First-principles data

Crystal, System, Method, Remark, "lg(r_net / s⁻¹) per site, competing pathways excluded, T = 150 °C", "lg(r_net / s⁻¹) per site, competing pathways excluded, T = 250 °C", "lg(r_net / s⁻¹) per site, competing pathways excluded, T = 350 °C"
"dried non-crystalline SiO2 featuring exposed, strained Si sites and free OH groups at an areal density of 1.4 nm⁻²", "reaction [C6H5N]H* + HfCl4 → [C6H5N]HfCl3* + HCl at a full inhibitor layer of aniline (bound by aniline → C6H6N* + H*; 1.4 per nm²), supercell area 1.45 nm², p_gas = 10 Pa", transition-state theory on HSE06-D3(BJ)//r2SCAN+rVV10, "not checked against measurements; from a constrained structure, not a true saddle; one patch of a glass that a learned potential made; the slab has a lower form; with estimated vibrations", -6.2, -3.8, -3.3